Relaxed structures from a DFT study of the recoil ejection of OSiCl3 from the surface of α-quartz SiO2(0001) with 9.7 geminal silanols per nm², then modified (OH replaced by Cl: 9.7 per nm²)

They can include metastable forms, forms that only their symmetry keeps from distorting, and reference structures, such as a clean host or a free molecule. Many lattices were held, and may come from another functional. Learned potentials proposed many of the starting structures, and made any amorphous part.

A slab (14 Cl, 14 H, 70 O and 35 Si atoms), relaxed in r2SCAN with the first 56 atoms held:
133
Lattice="12.8783 0 0 -6.4392 11.153 0 0 0 24.8" pbc="T T F"
O 4.898 0.035 2
H 0.004 0.703 2.009
O 0.299 1.628 2
H 8.283 2.296 2.009
O 8.578 3.221 2
H 3.683 3.89 2.009
O 3.978 4.815 2
H -0.916 5.483 2.009
O -0.621 6.408 2
H 7.363 7.076 2.009
O 7.658 8.001 2
H 2.764 8.669 2.009
O 3.058 9.595 2
H -1.836 10.263 2.009
H 6.634 0.006 2.192
H 2.035 1.599 2.192
H 10.314 3.192 2.192
H 5.714 4.786 2.192
H 1.115 6.379 2.192
H -3.484 7.972 2.192
H 4.794 9.565 2.192
O 7.541 0.274 2.441
O 2.942 1.867 2.441
O -1.658 3.46 2.441
O 6.621 5.053 2.441
O 2.022 6.647 2.441
O -2.578 8.24 2.441
O 5.701 9.833 2.441
Si 4.106 0.968 3.098
Si -0.493 2.562 3.098
Si 7.786 4.155 3.098
Si 3.187 5.748 3.098
Si -1.413 7.341 3.098
Si 6.866 8.935 3.098
Si 2.267 10.528 3.098
O 9.677 0.513 3.697
O 5.077 2.107 3.697
O 0.478 3.7 3.697
O 8.757 5.293 3.697
O 4.157 6.887 3.697
O -0.442 8.48 3.697
O -5.042 10.073 3.697
O -0.869 1.538 4.291
O 7.41 3.131 4.291
O 2.81 4.724 4.291
O -1.789 6.317 4.291
O 6.49 7.911 4.291
O 1.891 9.504 4.291
O -2.709 11.097 4.291
Si 10.744 0.739 4.89
Si 6.144 2.333 4.89
Si 1.545 3.926 4.89
Si -3.054 5.519 4.89
Si 5.225 7.113 4.89
Si 0.625 8.706 4.89
Si -3.974 10.299 4.89
O 6.616 0.919 5.501
O 10.358 4.122 5.465
O -3.508 8.88 5.502
O 4.771 10.486 5.494
O 2.002 2.553 5.588
O 5.526 5.692 5.611
O 1.187 7.362 5.568
O 0.771 4.86 5.95
O 10.124 1.628 6.109
O 5.451 3.147 6.098
O 9.13 6.348 6.095
O 4.563 7.987 6.081
O -0.077 9.556 6.078
O -4.627 11.144 6.085
Si 10.197 3.126 6.725
Si 0.821 6.28 6.704
Si -3.797 7.839 6.706
Si 4.525 9.459 6.712
Si -0.08 11.035 6.713
Si 1.812 1.445 6.759
Si 5.31 4.598 6.795
O -0.61 6.602 7.367
O 7.626 8.074 7.37
O 3.093 9.664 7.423
O 4.964 0.106 7.481
O 0.386 1.551 7.511
O 8.81 3.474 7.479
O 3.865 4.578 7.554
O -1.421 3.382 7.718
O 7.511 0.095 7.821
O 2.987 1.677 7.844
O 5.669 9.71 7.822
O 6.526 4.818 7.851
O 1.936 6.231 7.892
O -2.702 8.042 7.871
O 1.231 3.822 8.317
Si -0.05 2.836 8.386
Si 2.516 4.809 8.447
Si 7.014 9.113 8.445
Si 7.881 4.261 8.536
Si -1.397 7.387 8.54
Si 2.317 10.532 8.535
Si 4.24 1.01 8.603
O -4.752 10.23 8.821
O 5.225 2.115 9.232
O -0.501 8.573 9.176
Cl 9.966 0.782 9.309
O 8.718 5.454 9.264
Cl 4.207 7.217 9.634
O 7.476 3.256 9.731
O -1.772 6.345 9.716
O 1.808 9.608 9.752
O 3.74 0.158 9.881
O -0.301 2.457 9.943
O 6.722 8.456 9.892
O 2.859 4.705 10.018
Si -3.988 10.428 10.241
Si -2.923 5.391 10.313
Si 6.084 2.837 10.399
O 10.507 3.878 10.435
Si 0.566 8.796 10.373
O 5.245 4.131 10.909
Si 5.558 8.018 10.901
Cl 1.158 7.03 11.098
Cl -3.332 8.744 11.114
Si -1.179 3.064 11.156
Si 3.689 4.286 11.326
Cl 1.166 0.077 11.571
Cl 4.613 9.502 11.876
Cl -0.227 9.769 11.938
Cl 6.563 1.744 12.011
Cl 3.051 2.515 12.041
Cl -3.376 5.849 12.228
Cl -0.043 4.26 12.32
Cl 6.404 6.821 12.261
Cl 10.938 1.668 12.388
Cl 3.44 5.586 12.843
